| formula | symmetry | case | method | remark | result | lab value |
|---|---|---|---|---|---|---|
| rhombohedral Pb2SeTe | No. 166 | +1% biaxial (0001) strain at constant perpendicular cell length | PET-OMat-S (machine-learned potential) | without LO-TO splitting | highest Γ-point phonon frequency 114 cm⁻¹ | - |
| NiAs-type aluminum arsenide | No. 194 | - | MACE-MPA-0 (machine-learned potential) | - | modulus of rigidity (Hill average) 34.79 GPa; modulus of elasticity (Hill average) 91.33 GPa; ΔE (vs. Pa-3 phase) 106.1 meV/atom; Poisson's ratio (Voigt–Reuss–Hill average) 0.313; longitudinal sound speed in the polycrystalline material 5.290 km s⁻¹; S-wave velocity of the polycrystalline material 2.762 km s⁻¹ | AlAs (F-43m): shear modulus 42.4 GPa, Young's modulus 116 GPa, longitudinal speed of sound 5.7 km/s (approximate, derived from GaAs/AlAs superlattice line frequencies with elastic model, along growth axis, Raman folded acoustic phonons); AlAs (zincblende, F-43m): Poisson's ratio 0.3 |
| BaPd2P2 | P4/mmm | at 1 GPa | DFT (LDA) | - | average volume per atom 19.1 Å^3/atom | - |
| galena (PbS) | Fm-3m | - | GW (G0W0@PBE) | - | calculated energy gap 0.60 eV | band gap 0.41 eV (cubic, 298 K) |
| tetragonal lanthanum oxyfluoride | - | - | DFT-PBEsol | - | cell length a 4.037 Å; cell length c 5.773 Å; crystallographic density D_x 6.138 g/cm^3; mean distance to the closest neighbouring atom 2.449 Å; shortest bond length from F to its first coordination sphere 2.600 Å; distance from fluorine to the furthest atom in its first coordination sphere 2.887 Å | a = 4.091, c = 5.837 Å (γ, tetragonal PbFCl type); LaOF (CaF2 type, Fm-3m): density 6 g/cm³ (X-ray density from lattice constants, X-ray diffraction) |
| Ba2LaNbO6 | C2/m | -0.8% biaxial strain in the (010) plane | AM05 | - | electron effective mass m* 0.75 m0 | - |
| monoclinic La2ScAlO6 | No. 12 | - | revPBE | - | calculated energy gap 4.04 eV | - |
| trigonal YLuO3 | No. 156 | biaxial ε_∥ = +1.5%, (0001) plane | LAK | - | hole effective mass m_h* harmonically averaged over directions 0.973 m0; E_strain 5.046 meV/atom; ⟨σ_∥⟩ (tension positive) 4.123 GPa | - |